transition-state theory on rev-vdW-DF2//r²SCAN+rVV10 gives aniline adsorbed on clean Rh(111) (at a gas pressure of 10 Pa, in a 0.99 nm² simulation cell) (remark: this method missed its lab check on desorption; its electronic state is in doubt; r2SCAN+rVV10's magnetism here may be an artefact) a log10 of the equilibrium fractional coverage by the intact molecule, ignoring reactions (250 °C) of 0.0.

rev-vdW-DF2//r²SCAN+rVV10 gives Br$_{2}$ adsorbate on NH$_{2}$/NH-terminated β-Si$_{3}$N$_{4}$(0001) (6.0 NH$_{2}$ nm⁻², 6.0 NH nm⁻²) (molecularly adsorbed at 0.67 per nm²) (remark: not checked against measurements) an adsorption energy (negative if bound) of -0.84 eV.

RPBE//rev-vdW-DF2 predicts that the reaction Ni(EtCp)2* → Ni(EtCp)* + (EtCp)* on Ni-terminated δ-Ni2Si(100) (axes b < a < c) (remark: the path may rise further; only an estimate, as no saddle converged) has an activation barrier from the adsorbed reactant of 1.31 eV and an energy of the transition state relative to the gas-phase reactant of 0.97 eV.

r²SCAN+rVV10 predicts that the reaction Ru(CO)3(tmm·H)* + H2 → Ru(CO)2(tmm·H)(H2)* + CO on amorphous SiO$_{2}$ surface with 4.1 OH groups per nm² after Ru(tmm)(CO)$_{3}$ reacts with O-H* to form O-Ru(CO)$_{3}$(tmm·H)* (lateral cell area: 1.45 nm²) (remark: one patch of a glass that a learned potential made; the slab has a lower form) has a Ru-H distance at the transition state (a bond that the reaction forms) of 3.18 Å, a Ru-C distance at the transition state (a bond that the reaction breaks) of 3.47 Å and a lower bound on the transition state's imaginary frequency of 95 cm-1.

LAK + Boltzmann transport with a constant mean free path predicts that ZrOsSi (Pnma) (geometry optimized at the r²SCAN level, axis convention b < a < c) (remark: not checked against measurements; its Fermi surface is small, so slight doping could change this greatly; it has a gap, or nearly one, in some functional, so may be no metal) has a transverse orbital magnetoresistance Δρ/ρ (averaged over three axes, with field times mean free path at 100 T nm) of 2.9 %, a transverse orbital magnetoresistance Δρ/ρ (averaged over three axes, with field times mean free path at 1000 T nm) of 120 %, a longitudinal orbital magnetoresistance Δρ/ρ (averaged over three axes, with field times mean free path at 100 T nm) of 0.41 % and a longitudinal orbital magnetoresistance Δρ/ρ (averaged over three axes, with field times mean free path at 1000 T nm) of 5.2 %.

HSE06 on r²SCAN+rVV10 geometries predicts that HfO$_{2}$:Si (Pca2₁, Si on 6.25% of cation sites) (Hf$_{30}$Si$_{2}$O$_{64}$ SQS (one configuration), (111) film strained biaxially by 0%, collective polarization reversal, anions crossing the cation planes, Pbcm-mediated) has a calculated band gap (at the transition state) of 5.68 eV.

harmonic transition-state theory on RPBE//rev-vdW-DF2 predicts that the reaction Cu(CH3CH(CH2)NC(CH3)NCH(CH3)CH3)* → Cu* + CH3CH(CH2)NC(CH3)NCH(CH3)CH3* on Al-terminated θ-CuAl2(001) (remark: the surface itself rearranges; the saddle has no imaginary mode on a rigid slab) has a log10 of the backward rate constant in s⁻¹ (300 °C, per site at unit coverages) of 6.1.

rev-vdW-DF2//r²SCAN+rVV10 gives the reaction Si2H6(g) + H* → SiH3* + SiH4(g) (exchange with a surface group; the molecule's Si atom gives one of its own H atoms to the leaving group, and takes the surface's) at a surface Si atom on Si(001)-(2×1)-H surface (2.36 nm² slab cell) (remark: not checked against measurements) an adsorption energy before reaction (negative if bound) of -0.35 eV, a reaction energy (from the separated reactants to the separated products) of -0.32 eV, a reaction energy (from the separated reactants to the adsorbed products, before desorption) of -0.46 eV and a desorption energy of the gaseous product of 0.13 eV.

a collision-limit estimate on ωB97M-V//PBE0-D3(BJ) predicts that the gas-phase reaction Ge(dmamp)2 → Ge(dmamp) + dmamp (dmamp: 1-dimethylamino-2-methyl-2-propoxo) (remark: not checked against measurements) has a log10 of an upper bound on the high-pressure rate constant in s⁻¹ (200 °C) of -22.9, a log10 of an upper bound on the high-pressure rate constant in s⁻¹ (300 °C) of -15.1 and a log10 of an upper bound on the high-pressure rate constant in s⁻¹ (400 °C) of -9.6.

HSE06-D3//r²SCAN+rVV10 gives WF6 adsorbed on bare GaN(10-10) (coverage 1.01 per nm², intact) (remark: not checked against measurements; partly dissociated, with a bond stretched by over 18%) an adsorption energy (negative if bound) of -2.56 eV.

ωB97X-D3(BJ) predicts that gaseous SiFClI2 (name: chlorofluorodiiodosilane) has a Hirshfeld charge on the Si atom of 0.32 e, a Hirshfeld charge on the F atom of -0.18 e, a Hirshfeld charge on the Cl atom of -0.09 e and a Hirshfeld charge on each I atom of -0.03 e.

optB88-vdW//rev-vdW-DF2 gives the surface step cyclo[CH(SiI$_{3}$)CHCHCHCH]* → (Cp)* + SiI$_{3}$* on the Ru/Si-terminated CsCl-type RuSi(110) surface (remark: the same calculation in rev-vdW-DF2 missed its lab check) an activation barrier from the adsorbed reactant of 0.70 eV and an energy of the transition state relative to the gas-phase reactant of -0.85 eV.